Computed values

HSE06 on r2SCAN+rVV10 geometries run on wurtzite GaN with Sc on 8.33% of the cation sites, (0001) film at -3% biaxial strain, one quasi-random Ga44Sc4N48 cell (remark: this method missed its lab check) finished: theoretical band gap (counting any defect levels) = 3.54 eV
LDA run on perovskite SrTiO3/BaZrO3 (001) superlattice, 2 and 2 cation planes in turn, stress-free, space group Pc (remark: not checked against measurements) finished: theoretical band gap = 2.67 eV
HSE06 run on wurtzite GaN with Mg on 4.17% of the cation sites and Ge on 4.17% of the cation sites, stress-free, one quasi-random Ga44Mg2Ge2N48 cell (remark: this method missed its lab check) finished: theoretical band gap (counting any defect levels) = 3.15 eV
r2SCAN+rVV10 run on polar Pca2₁ HfO2 containing Sc on 6.25% of cation sites together with compensating O-site vacancies on 1.56% of O sites, (111) film at +2% biaxial strain, one quasi-random Hf30Sc2O63 cell (remark: not checked against measurements) finished: theoretical band gap (counting any defect levels) = 3.96 eV
LDA run on orthorhombic antipolar ZrO2 (space group No. 61, Pbca) containing aluminum on 6.25% of its cation sites and charge-balancing oxygen vacancies on 1.56% of its O sites, clamped to the polar phase's (001) plane at -2% biaxial strain, in its own lowest orientation, one quasi-random Zr30Al2O63 cell (remark: not checked against measurements) finished: theoretical band gap (counting any defect levels) = 3.57 eV
r2SCAN run on lanthanum and phosphorus co-doped HfO2, monoclinic P21/c polymorph, 9.38% and 9.38% of cation sites respectively, stress-free, one quasi-random Hf26La3P3O64 cell (remark: not checked against measurements) finished: theoretical band gap (counting any defect levels) = 4.42 eV
r2SCAN run on polar Pca2₁ Hf0.5Zr0.5O2 containing Be on 3.12% of cation sites together with compensating O-site vacancies on 1.56% of O sites, (001) film at +2% biaxial strain, one quasi-random Zr16Hf15BeO63 cell (remark: not checked against measurements) finished: theoretical band gap (counting any defect levels) = 4.25 eV
HSE06 on r2SCAN+rVV10 geometries run on P42/nmc-phase HfO2 whose cation sites are 3.12% Mg and whose O sites are 1.56% vacant, the vacancies compensating the dopant, stress-free, one quasi-random Hf31MgO63 cell (remark: not checked against measurements) finished: theoretical band gap (counting any defect levels) = 6.03 eV
HSE06 on r2SCAN+rVV10 geometries run on Y-doped wurtzite GaN with Y on 33.3% of cation sites, (0001) film at -2% biaxial strain, one quasi-random Ga32Y16N48 cell, lowest unconstrained path found for polarization reversal in 48 formula units finished: theoretical band gap (at the transition state) = 3.10 eV
LDA run on antipolar orthorhombic ZrO2 (Pbca) with 6.25 cat.% La, 6.25 cat.% Ga and charge-compensating oxygen vacancies (3.12% of O sites), stress-free, one quasi-random Zr28La2Ga2O62 cell (remark: not checked against measurements) finished: theoretical band gap (counting any defect levels) = 3.58 eV
HSE06 on r2SCAN+rVV10 geometries run on antipolar orthorhombic Pbca Hf0.5Zr0.5O2 with a cerium cation fraction of 6.25%, clamped to the polar phase's (001) plane at +2% biaxial strain, in its own lowest orientation, one quasi-random Hf15Zr15Ce2O64 cell (remark: not checked against measurements) finished: theoretical band gap (counting any defect levels) = 4.03 eV
HSE06 on r2SCAN+rVV10 geometries run on anatase-type TiO2 containing 1 oxygen vacancy and 2 Ti-site Al for every 12 formula units, one quasi-random cell, stress-free, space group P1 (remark: not checked against measurements) finished: theoretical band gap = 4.27 eV
HSE06 on r2SCAN+rVV10 geometries run on layered hexagonal (held flat) AlN with Sc on 25% of the cation sites, clamped to the wurtzite phase's (0001) plane at -2% biaxial strain, one quasi-random Al36Sc12N48 cell (remark: this method missed its lab check) finished: theoretical band gap (counting any defect levels) = 2.85 eV
HSE06 on r2SCAN+rVV10 geometries run on polar orthorhombic (Pca21) Hf0.5Zr0.5O2 with Sc on 6.25% of the cation sites and F on 3.12% of the anion sites, stress-free, one quasi-random Hf15Zr15Sc2O62F2 cell (remark: not checked against measurements) finished: theoretical band gap (counting any defect levels) = 5.69 eV
HSE06 on r2SCAN+rVV10 geometries run on tetragonal (P42/nmc) Hf0.5Zr0.5O2 with Ce on 25% of the cation sites, stress-free, one quasi-random Hf12Zr12Ce8O64 cell (remark: not checked against measurements) finished: theoretical band gap (counting any defect levels) = 3.82 eV
r2SCAN+rVV10 run on (010) 180° domain wall in orthorhombic Pca21 ZrO2, with the tetragonal pattern reversed and the polar layers in register, which is locally Pbca, strained across the polar axis by 0% along a and -3% along b (remark: not checked against measurements) finished: theoretical band gap (of a single domain, on the supercell's k-mesh) = 4.33 eV, theoretical band gap (with the walls, on the supercell's k-mesh) = 4.31 eV, valence band maximum relative to that of a single domain = -0.01 eV, ΔEc relative to a single domain = -0.04 eV
r2SCAN+rVV10 run on wurtzite AlN with 8.33% Zn on the cation sublattice and 8.33% O on the anion sublattice, stress-free, one quasi-random Al44Zn4N44O4 cell (remark: the same calculation in HSE06 missed its lab check) finished: theoretical band gap (counting any defect levels) = 4.04 eV
HSE06 on r2SCAN+rVV10 geometries run on HfO2:(In,Nb) in the polar Pca2₁ phase, on 12.5% and 12.5% of cation sites respectively, stress-free, one quasi-random Hf24In4Nb4O64 cell, uniform polarization reversal through the tetragonal structure (remark: the tetragonal structure is no minimum here, so the path may pass by others) finished: theoretical band gap (at the transition state) = 4.73 eV
LDA run on yttrium-doped HfO2, monoclinic P21/c polymorph, 6.25% cation-site substitution, 1.56% of O sites vacant as compensation, stress-free, one quasi-random Hf30Y2O63 cell (remark: not checked against measurements) finished: theoretical band gap (counting any defect levels) = 3.49 eV
HSE06 run on Ti-substituted Pca2₁ HfO2, 12.5% of cation sites, stress-free, one quasi-random Hf28Ti4O64 cell (remark: not checked against measurements) finished: theoretical band gap (counting any defect levels) = 4.70 eV
r2SCAN run on strontium and molybdenum co-doped ZrO2, monoclinic P21/c polymorph, 3.12% and 3.12% of cation sites respectively, stress-free, one quasi-random Zr30SrMoO64 cell (remark: not checked against measurements) finished: theoretical band gap (counting any defect levels) = 2.06 eV
HSE06 on r2SCAN+rVV10 geometries run on Hf0.5Zr0.5O2:Ti (6.25 cat%) in the monoclinic P21/c phase, clamped to the polar phase's (001) plane at +1% biaxial strain, in its own lowest orientation, one quasi-random Hf15Zr15Ti2O64 cell (remark: not checked against measurements) finished: theoretical band gap (counting any defect levels) = 4.69 eV
r2SCAN run on AlN in the flat-layer P6_3/mmc-type hexagonal structure (planarity imposed), 33.3% of cation sites occupied by Lu, clamped to the wurtzite phase's (0001) plane at -2% biaxial strain, one quasi-random Al32Lu16N48 cell (remark: the same calculation in HSE06 missed its lab check) finished: theoretical band gap (counting any defect levels) = 2.33 eV
HSE06 run on (Mg, Nb)-codoped w-GaN with Mg on 8.33% and Nb on 4.17% of cation sites, stress-free, one quasi-random Ga42Mg4Nb2N48 cell (remark: this method missed its lab check) finished: theoretical band gap (counting any defect levels) = 3.17 eV
HSE06 on r2SCAN+rVV10 geometries run on Sr3Zr2O7 in the Ruddlesden-Popper structure, (001) film at +2% biaxial strain, space group Cmc21 (remark: not checked against measurements) finished: theoretical band gap = 5.12 eV
PBEsol run on polar Pca2₁ ZrO2 containing Ca on 3.12% of cation sites together with compensating O-site vacancies on 1.56% of O sites, clamped to the polar phase's (001) plane at -1% biaxial strain, in its own lowest orientation, one quasi-random Zr31CaO63 cell (remark: not checked against measurements) finished: theoretical band gap (counting any defect levels) = 3.51 eV
DD-PBE0 on r2SCAN+rVV10 geometries run on superlattice of alternating rutile TiO2 and GeO2 layers in the (001) orientation, 2 and 1 cation planes in turn, stress-free, space group P21/c (remark: not checked against measurements) finished: theoretical band gap = 2.77 eV
HSE06 on r2SCAN+rVV10 geometries run on polar orthorhombic (space group No. 29) Hf0.5Zr0.5O2 co-substituted with Al (6.25% of cation sites) and Sc (6.25% of cation sites) plus compensating O-site vacancies (3.12% of O sites), stress-free, one quasi-random Hf14Zr14Al2Sc2O62 cell, lowest unconstrained path found for polarization reversal in 32 formula units (remark: a more distorted form of the stress-free polar phase is lower) finished: theoretical band gap (at the transition state) = 5.04 eV
r2SCAN run on layered hexagonal (held flat) AlN with Yb on 25% of the cation sites, stress-free, one quasi-random Al36Yb12N48 cell (remark: the same calculation in HSE06 missed its lab check; 4f levels left out) finished: theoretical band gap (counting any defect levels) = 2.30 eV
HSE06 on r2SCAN+rVV10 geometries run on lanthanum-doped HfO2, monoclinic P21/c polymorph, 6.25% cation-site substitution, 1.56% of O sites vacant as compensation, clamped to the polar phase's (111) plane at +1% biaxial strain, in its own lowest orientation, one quasi-random Hf30La2O63 cell (remark: not checked against measurements) finished: theoretical band gap (counting any defect levels) = 5.12 eV
r2SCAN+rVV10 run on 180° polarization domain wall with (110) as its wall plane in ferroelectric tetragonal BaTiO3, with a and b clamped to SrTiO3 (remark: not checked against measurements) finished: theoretical band gap (of a single domain, on the supercell's k-mesh) = 2.32 eV, theoretical band gap (with the walls, on the supercell's k-mesh) = 2.31 eV, valence band maximum relative to that of a single domain = 0.00 eV, ΔEc relative to a single domain = -0.01 eV
DD-PBE0 on r2SCAN+rVV10 geometries run on LaScO3 perovskite, (001) film at +3% biaxial strain, space group P21/m (remark: not checked against measurements) finished: theoretical band gap = 5.98 eV